First-principles data

[HSE06 hybrid DFT] TiPtPd (space group Pnma), Zr substituting for Ti, 1 in 8: ΔE_sub = -0.29 eV
[PET-OMAD-S (machine-learned potential)] Zr₅Ge₃ (space group #193), zirconium-site tantalum (15-fold site), substitution level 1/20: ΔE_sub = 1.10 eV
[r2SCAN+D3(BJ)-ATM] CaZrP₂ (space group #166), zirconium-site titanium, substitution level 1/7: ΔE_sub = 1.06 eV
[r2SCAN meta-GGA] Fe5B2Si (space group Fmmm), Ga substituting for Si, 1 in 4 (remark: doubtful: it includes the strain energy of another functional's geometry): ΔE_sub = 0.85 eV
[r2SCAN meta-GGA] MgLa₂N₂ (space group #139), magnesium-site cadmium, substitution level 1/5: ΔE_sub = 0.24 eV
[r2SCAN meta-GGA] VMnCoSi (space group F-43m), Ti substituting for V, 1 in 8 (remark: doubtful): ΔE_sub = -0.46 eV
[DFT (PBEsol)] Na₄AgCl₅ (space group #12), chlorine-site tellurium (site 2 of 3), substitution level 1/15: ΔE_sub = 3.95 eV
[DFT-LDA] C38-type MnAlGe, manganese-site titanium, substitution level 1/8 (remark: doubtful: it includes the strain energy of another functional's geometry): ΔE_sub = -0.40 eV
[rev-vdW-DF2] δ′-NbN (space group #194), nitrogen-site selenium, substitution level 1/18 (remark: doubtful: it includes the strain energy of another functional's geometry): ΔE_sub = 6.11 eV
[vdW-DF-cx] Ba₃AlO₅ (space group #140), aluminum-site zinc, substitution level 1/8 (remark: doubtful: it includes the strain energy of another functional's geometry): ΔE_sub = 5.66 eV
[r2SCAN+rVV10] ordered ZnSe₀.₅Te₀.₅ (space group #156), tellurium-site chlorine (site 3 of 4), substitution level 1/12 (remark: doubtful): ΔE_sub = 0.63 eV
[r2SCAN+rVV10] SnSi4 (space group C2/c), P substituting for Si (site 2 of 4), 1 in 24 (remark: doubtful): ΔE_sub = 0.09 eV